{"formula": "silver zirconium oxide Ag₄ZrO₅", "sg": "C2/m", "xc": "r²SCAN", "crystallographic density D_x [g/cm^3]": 6.47, "decomposition energy ΔE_d (compound minus competing phases) [meV atom⁻¹]": 81, "cohesion energy [eV per atom]": 4.27, "N(E_F) [per eV per atom]": 0.12}
{"formula": "strontium calcium nitride SrCaN", "sg": "F4̄3m", "case": "(100) surface plane, same facet, different termination", "xc": "r2SCAN+rVV10", "surface energy γ [J/m²]": 0.6}
{"formula": "Ti5MoSb3", "sg": "P63/mcm", "xc": "r²SCAN", "cell volume per atom [Å3/atom]": 18}
{"formula": "nickel gallium silicide Ni₆GaSi", "sg": "P4/mmm", "xc": "r²SCAN", "maximum local magnetic moment [μ_B]": 0.28, "magnetization [T]": 0.18, "magnitude of the spin polarization at the Fermi level [%]": 74, "ferromagnetic stabilization energy relative to the lowest competing magnetic order [meV per magnetic atom]": 13}
{"formula": "FeNi₂Pd₃ intermetallic", "sg": "Cmmm", "xc": "r²SCAN", "maximum local magnetic moment [μ_B]": 3.46, "magnetization [T]": 0.90, "magnitude of the spin polarization at the Fermi level [%]": 58, "ferromagnetic stabilization energy relative to the lowest competing magnetic order [meV per magnetic atom]": 59}
{"formula": "indium chromium titanium nitride InCr₂Ti₃N₄", "sg": "P6₃/mmc", "case": "neutral point defect V_{In}", "xc": "r²SCAN", "change in net magnetic moment per vacancy [μ_B]": 0.00}
{"formula": "cubic dicopper selenide", "sg": "Fm3̄m", "case": "element: Cu, temperature: 600, vacancies: 0", "xc": "PET-MAD corrected by r2SCAN, by classical dynamics", "log₁₀ of the 600 K Cu self-diffusivity D* (defect-free lattice, may be an upper limit) [log₁₀ of cm²/s]": -4.85, "activation energy of copper self-diffusion in the defect-free crystal from molecular dynamics with a DFT-corrected interatomic potential [eV]": 0.17}
{"formula": "calcium lanthanum arsenide Ca₃LaAs₃", "sg": "R3c", "xc": "HSE06", "computed direct band gap [eV]": 1.60, "computed band-gap energy (incl. SOC) [eV]": 0.96}